First-principles data

crystal	space group	system	functional	remark	result
2H-molybdenum ditelluride	-	Si on the Mo site (SiMo)	DFT-HSE06	-	emission linewidth at 300 K for hole capture by the -1 charge state 0.18 eV
cubic boron nitride	F-43m	interstitial Ni (Ni_i)	DFT-HSE06	a lower state may be missing; this method missed its lab check on levels	luminescence band width at 300 K for capture of an electron by the defect with charge +1 0.80 eV